* tetragonal Nb2Fe2La2Ca3As2N6S (space group I4/mmm): DFT-PBEsol ω_max(Γ) without LO-TO splitting 741 cm⁻¹
* monoclinic PdFe2Sb6 (space group P2_1): r2SCAN+rVV10 ω_max(Γ) without LO-TO splitting 271 cm⁻¹